{"compound": "conversion of adsorbed HCOOH and adsorbed chlorine into adsorbed HCOO and adsorbed HCl on Ru(0001)", "method": "rev-vdW-DF2", "O-H distance in the transition state (breaking bond) [Å]": 1.56, "H-Cl distance in the transition state (forming bond) [Å]": 1.38, "magnitude of the transition state's imaginary frequency (rigid slab) [cm-1]": 41, "net Bader charge on the adsorbate in the transition state [e]": -0.58, "zero-point correction to the forward barrier [eV]": -0.10}
{"compound": "CH2OH* dissociation to HCHO* + H* at the (211) surface of rhodium", "method": "rev-vdW-DF2", "O-H distance in the transition state (breaking bond) [Å]": 1.43, "magnitude of the transition state's imaginary frequency (rigid slab) [cm-1]": 1023, "net Bader charge on the adsorbate in the transition state [e]": -0.21, "zero-point correction to the forward barrier [eV]": -0.21}
{"compound": "conversion of adsorbed HCOOH and adsorbed chlorine into adsorbed HCOO and adsorbed HCl on Mo(110)", "method": "rev-vdW-DF2", "O-H distance in the transition state (breaking bond) [Å]": 1.63, "H-Cl distance in the transition state (forming bond) [Å]": 1.40, "magnitude of the transition state's imaginary frequency (rigid slab) [cm-1]": 153, "net Bader charge on the adsorbate in the transition state [e]": -1.39, "zero-point correction to the forward barrier [eV]": -0.14}
{"compound": "cleavage of hydrogen from surface-bound COH, with CO and H both staying adsorbed, on TaSi2(10-12) terminated by silicon", "method": "rev-vdW-DF2", "O-H distance in the transition state (breaking bond) [Å]": 1.29, "magnitude of the transition state's imaginary frequency (rigid slab) [cm-1]": 1283, "net Bader charge on the adsorbate in the transition state [e]": -1.56, "zero-point correction to the forward barrier [eV]": -0.16}